Calculated properties

Q: What does HSE06+D3 give for C$_5$H$_3$I$_2$N (Fmm2) (ε = +1.5% along [100], all other strain components zero)?
A: The mean distance to the nearest neighbour is 1.332 Å, the shortest distance from C to its first shell of neighbours is 1.080 Å and the longest distance from C to its first shell of neighbours is 1.386 Å.

Q: What does r2SCAN give for CaWO4 (I41/a) (+6.75% shear strain between [110] and [001])?
A: The mean distance to the nearest neighbour is 1.894 Å, the shortest distance from O to its first shell of neighbours is 1.794 Å and the longest distance from O to its first shell of neighbours is 1.804 Å.

Task: estimate the r2SCAN result for NiTa$_3$W$_2$ (P4/mmm) (+6.75% shear deformation between [001] and [100]).
Answer: mean distance to the nearest neighbour 2.657 Å, shortest distance from W to its first shell of neighbours 2.572 Å and longest distance from W to its first shell of neighbours 2.834 Å

Task: estimate the r2SCAN result for ZnMg$_2$PbSe$_4$ (Pm) (at the lattice parameters of PbCd$_2$ZnSe$_4$).
Answer: mean distance to the nearest neighbour 2.587 Å and mean distance from the Mg site to its 4 nearest neighbours 2.650 Å

Task: estimate the r2SCAN+rVV10 result for Nb4SiC5 (R3m) (on the lattice of Ge4SiC5).
Answer: mean distance to the nearest neighbour 1.944 Å and mean distance from the Nb site to its first shell of neighbours 2.171 Å

Q: What does r2SCAN give for Mg2Zn3SSe4 (R3m) (+3% biaxial strain in the (10-10) plane, other dimensions held)?
A: The mean distance to the nearest neighbour is 2.487 Å, the shortest distance from Zn to its first shell of neighbours is 2.376 Å and the longest distance from Zn to its first shell of neighbours is 2.526 Å.

Task: estimate the r2SCAN result for AlGaAu$_2$Y (P4/nmm) (+1.6% biaxial strain parallel to (001), zero out-of-plane strain).
Answer: mean distance to the nearest neighbour 2.691 Å, shortest distance from Y to its first shell of neighbours 3.283 Å and longest distance from Y to its first shell of neighbours 3.485 Å

Q: What does r2SCAN+rVV10 give for Cd2SeTe (Amm2)?
A: The mean distance to the nearest neighbour is 2.809 Å, the lattice constant a is 4.048 Å, the lattice constant b is 4.016 Å and the mean distance from the Cd site to its first shell of neighbours is 2.838 Å.

Task: estimate the r2SCAN+D3(BJ) result for Bi$_2$CuInO$_2$S$_2$ (P-4m2) (at the lattice parameters of LiCuBi$_2$O$_2$S$_2$).
Answer: mean distance to the nearest neighbour 2.450 Å and mean distance from the In site to its 4 nearest neighbours 2.622 Å

Task: estimate the r2SCAN result for NbTi$_2$Sb (Ama2) (-2.25% biaxial strain parallel to (001), zero out-of-plane strain).
Answer: mean distance to the nearest neighbour 2.644 Å, shortest distance from Ti to its first shell of neighbours 2.559 Å and longest distance from Ti to its first shell of neighbours 3.321 Å

Task: estimate the r2SCAN result for A15 AuNb$_3$ (-3.6% biaxial strain parallel to (001), zero out-of-plane strain).
Answer: mean distance to the nearest neighbour 2.598 Å, shortest distance from Au to its first shell of neighbours 2.816 Å and longest distance from Au to its first shell of neighbours 2.888 Å

Task: estimate the rev-vdW-DF2 result for Co2SSe2 (R-3m) (on the lattice of Mn2SSe2).
Answer: mean distance to the nearest neighbour 2.379 Å and mean distance from the Co site to its 6 nearest neighbours 2.399 Å

Task: estimate the PBEsol result for PbTiSe (P4/nmm) (at the lattice parameters of TiGeSe).
Answer: mean distance to the nearest neighbour 2.544 Å and mean distance from the Pb site to its 8 nearest neighbours 2.696 Å

Q: What does r2SCAN give for Lu2CS (R-3m) (on the lattice of Y2CS)?
A: The mean distance to the nearest neighbour is 2.598 Å and the mean distance from the Lu site to its 6 nearest neighbours is 2.681 Å.

Task: estimate the r2SCAN result for AgCd2GaS4 (Pm) (on the lattice of AgCd2GaSe4).
Answer: mean distance to the nearest neighbour 2.436 Å and mean distance from the S site to its 4 nearest neighbours 2.617 Å

Task: estimate the r2SCAN result for PbHgCu$_2$Se$_2$Te$_2$ (C2) (at the lattice parameters of Cu$_2$HgGeSe$_2$Te$_2$).
Answer: mean distance to the nearest neighbour 2.461 Å and mean distance from the Pb site to its 4 nearest neighbours 2.752 Å

Task: estimate the HSE06 result for Ba$_3$As$_2$Sb (P-62m) (-3.6% biaxial strain parallel to (10-10), zero out-of-plane strain).
Answer: mean distance to the nearest neighbour 2.967 Å, shortest distance from As to its first shell of neighbours 2.549 Å and longest distance from As to its first shell of neighbours 2.549 Å

Task: estimate the r2SCAN result for T′-CuLa$_2$O$_4$ (I4/mmm) (+3.6% shear deformation between [001] and [110]).
Answer: mean distance to the nearest neighbour 2.205 Å, shortest distance from O to its first shell of neighbours 1.996 Å and longest distance from O to its first shell of neighbours 2.379 Å

Task: estimate the PBEsol result for ZnIr$_2$Sc$_3$ (P4/mmm) (at the lattice parameters of Sc$_3$Co$_2$Zn).
Answer: mean distance to the nearest neighbour 2.719 Å and mean distance from the Ir site to its 8 nearest neighbours 2.718 Å

Q: What does HSE06 give for Cd$_4$MgS$_4$Te (R3m) (ε = +2.4% along [0001], all other strain components zero)?
A: The mean distance to the nearest neighbour is 2.574 Å, the shortest distance from Cd to its first shell of neighbours is 2.559 Å and the longest distance from Cd to its first shell of neighbours is 2.869 Å.

Q: What does r2SCAN give for Ba$_3$SiAlSn$_2$ (Imm2) (at the lattice parameters of Ba$_3$GaAlSn$_2$)?
A: The mean distance to the nearest neighbour is 3.050 Å and the mean distance from the Si site to its 3 nearest neighbours is 2.666 Å.

Q: What does r2SCAN give for AgMnSc$_2$C (P4/mmm) (+1.5% shear deformation between [001] and [110])?
A: The mean distance to the nearest neighbour is 2.294 Å, the shortest distance from Mn to its first shell of neighbours is 1.950 Å and the longest distance from Mn to its first shell of neighbours is 1.950 Å.

Q: What does PBEsol give for PrSCl (P4/nmm) (+1.2% shear deformation between [110] and [001])?
A: The mean distance to the nearest neighbour is 2.815 Å, the shortest distance from Cl to its first shell of neighbours is 2.883 Å and the longest distance from Cl to its first shell of neighbours is 2.947 Å.

Task: estimate the r2SCAN result for Zr$_6$C$_2$O (P4$_2$/mnm) (at the lattice parameters of Ti$_6$C$_2$O).
Answer: mean distance to the nearest neighbour 2.068 Å and mean distance from the Zr site to its 3 nearest neighbours 2.103 Å